First-principles data

cubic Pt (No. 225), stretched along [100], otherwise unconstrained; r2SCAN (remark: not checked against measurements; a lower, probably false magnetic state was set aside; approximate; only a few wavevectors were tested); Cauchy stress at the first lattice instability (elastic type): 8.31 GPa; nominal tensile strain at the onset of instability: 6.0 %
cubic CaO (No. 225), pure shear stress on the (110) plane in the [1-10] direction; r2SCAN (remark: not checked against measurements; approximate; only a few wavevectors were tested); ideal strength (true stress, limited by phonon instability): 8.91 GPa; shear strain (engineering) at the first loss of stability: 12.2 %